1. HexSH adsorbed on Ru(0001), with a quarter layer of O in hcp hollows (2×2), molecularly adsorbed at 0.99 per nm²: vdW-DF2 (remark: not checked against measurements) E_slab+ads − E_slab − E_ads,free -1.42 eV
2. the reaction HCO* → CO* + H* on Si-terminated IrSi(011) (axes b < a < c): r2SCAN+rVV10//rev-vdW-DF2 (remark: not checked against measurements) ΔE_rxn (species adsorbed separately) -0.10 eV
3. Si–N bond cleavage in Si(OSiH₃)₂(OH)-NHSiH₃ (silicon oxynitride cluster model) via acid hydrolysis with H₃O⁺ in water, microsolvated by 3 extra waters, 1 mol/L etchant, associative route: PBE0-D3(BJ)/SMD//B3LYP-D4 (remark: this method missed its lab check; the change with temperature is unreliable; ωB97M-V's Si-N barriers are far below those from measured etch rates) log10(k_Eyring/s⁻¹) per bond at 80 °C with 1 mol/L etchant 3.2, log10(k_Eyring/s⁻¹) per bond at 160 °C with 1 mol/L etchant 3.1
4. In-Ga-O in the amorphous phase (In:Ga at. ratio 3:1), O atom (neighbours In at 2.11 Å (which has 4 O), In at 2.19 Å (6 O), In at 2.27 Å (6 O), In at 2.45 Å (5 O); 2.59 Å from the defect) at an O vacancy (charge +2; the missing O was bonded to 3 In; nearest metals In at 2.3 Å, In at 2.5 Å, In at 2.6 Å, In at 2.6 Å and Ga at 3.5 Å), 1 eV broadening applied, energy calibrant: measured ZnO peak: r2SCAN with half a core hole (remark: not checked against measurements; a learned potential made the glass) O K-edge absorption intensity at the top of peak 1 of 4 (as a cross section) 1.07 Mb, σ_abs at O K-edge peak 2 of 4 0.81 Mb, O K-edge XANES peak cross-section (peak 3 of 4) 0.79 Mb, O K-edge XAS intensity at the top of peak 4 of 4 (as a cross section) 0.35 Mb
5. zinc-blende GaAs (F4̄3m), H on the As site, net charge -2, off-centre H in the optimised geometry, akin to an interstitial with an adjacent vacancy: r2SCAN (remark: rough, as an atom is too loosely held to be harmonic) radial force constant for the shortest H–Ga contact (counting Ga atoms neighbouring H or its unrelaxed site) 7.5 eV/Å², longitudinal force constant between H and the 2nd nearest of the Ga atoms neighboring it or its starting site 1.6 eV/Å², H–Ga bond-stretching force constant (3rd to 4th closest Ga atoms among the neighbours of H and of its original site) 0.2 eV/Å², H–As stretching force constant for the 2 nearest As atoms among the neighbors of H and of its initial site 0.8 eV/Å²
6. neutral Si–N bond hydrolysis in Si(CH₃)(OH)₂–NHSiH₃ (SiCN cluster model) in water, model with 3 extra explicit waters, reacting associatively in pure water: PBE0-D3(BJ)/SMD//B3LYP-D4 (remark: this method missed its lab check) free energy of the pre-reaction complex with respect to the isolated reactants at 25 °C 12.2 kJ mol⁻¹, Gibbs free energy of the intermediate (adduct) relative to the separated reactants at 25 °C 94.3 kJ mol⁻¹, Gibbs free energy change from the separated reactants to the product complex at 25 °C -20.5 kJ mol⁻¹
7. Cl2 adsorbed on bare C54-TiSi2(001), coverage 0.64 per nm², reacted: split into 2 × Cl (on Ti), 1 Cl-Cl bond opened: r2SCAN+rVV10 (remark: not checked against measurements; the thin slab distorts; the surface is metastable, as it has a lower form) reactive adsorption energy relative to the gas-phase molecule (negative = exothermic) -6.03 eV
8. reaction Mo((CH3)3CN)2(HN(CH3)2)(NH)* → Mo((CH3)3CN)2(NH)* + HN(CH3)2* on Mo/N-terminated β-Mo2N(001): optB88-vdW//rev-vdW-DF2 (remark: this method puts whole depositions too far uphill) ΔE_rxn (species adsorbed separately) -0.86 eV
9. Pca2₁ ZrO₂ with 6.25% Y on cation sites, compensated by vacancies on 1.56% of O sites, Zr₃₀Y₂O₆₃ SQS (one configuration), (001) film strained biaxially by +1%, collective polarization reversal, anions crossing the cation planes, Pbcm-mediated: HSE06 on r2SCAN+rVV10 geometries calculated electronic band gap (at the transition state) 4.59 eV
10. amorphous InGaZnO4 (cooled at 3 K/ps), O atom (bonded to 2 In and 1 Zn at 1.86 to 2.09 Å), defect-free, quenched sample 1: LAK on r2SCAN geometries (remark: such values missed their lab check; a learned potential made the glass) C_Q(¹⁷O) 4.75 MHz
11. breaking of the Si-O bond in a cluster model of SiO₂, Si(OH)F₂-OSiH₃, by HF with H₃O⁺ participation in the aqueous phase, associative mechanism, 3 additional explicit waters, preformed etchant complex at 1 mol/L: ωB97M-V/SMD//B3LYP-D4 (remark: this method missed its lab check) gas-phase electronic energy term in the Gibbs free energy barrier ΔG‡ at 25 °C -9.0 kJ mol⁻¹, implicit-solvent correction to the activation free energy at 25 °C -15.6 kJ mol⁻¹, contribution of the zero-point energy change to the free energy of activation at 25 °C 14.3 kJ mol⁻¹, thermal enthalpy contribution to ΔG‡ at 25 °C -1.6 kJ mol⁻¹, entropy term (-TΔS) of the free energy barrier at 25 °C 57.7 kJ mol⁻¹
12. ruthenium at the Σ9 (221)[11̄0] symmetric tilt grain boundary in fcc copper, on the Cu site under the strongest compression, 1 solute/0.77 nm²: r2SCAN (remark: this method missed its lab check) dopant or impurity segregation energy, bulk Cu substitutional site as zero (negative if trapped) 0.05 eV
13. amorphous Al₂O₃ film surface with an areal OH density of 7.2/nm², Mo(CO)6 adsorbed on a full inhibitor layer of (dimethylamino)dimethyl(octyl)silane (bound by SiMe2(nOct)(NMe2) + H* → SiC10H23* + C2H7N; 2.7 per nm²), less one molecule per cell,, 1.11 nm² surface unit cell, gas-phase pressure of 10 Pa: transition-state theory on HSE06-D3(BJ)//r2SCAN+rVV10 (remark: not checked against measurements; one patch of a glass that a learned potential made; the slab has a lower form; with estimated vibrations) log10 of the equilibrium fractional coverage by the intact molecule at 250 °C, ignoring reactions -7.3
14. Ti-doped monoclinic HfO₂ (P21/c) with 25% of cation sites substituted, unstressed, disorder represented by a single Hf₂₄Ti₈O₆₄ quasirandom cell: r2SCAN+rVV10 (remark: not checked against measurements) B_H 180 GPa, VRH shear modulus 95 GPa
15. reaction chd* → cyclo[CH2CHCHCHCHCH]* + H* on Al-terminated γ-TiAl(110), chd: 1,3-cyclohexadiene: RPBE//rev-vdW-DF2 TS energy vs. gas-phase reactant 1.21 eV
16. cubic diamond (C), Fe interstitial, defect charge -2, carrier-phonon scattering not included: HSE06 (partly with r2SCAN force constants) + T-matrix and Boltzmann transport (remark: the same calculation in r2SCAN missed its lab check on dopants that give free carriers; from a small supercell, whose images affect the defect strongly) defect concentration at which κ_latt(300 K) is 10% below its defect-free value 7.9e+17 cm^-3, defect concentration at which κ_latt(300 K) is 50% below its defect-free value 1.1e+19 cm^-3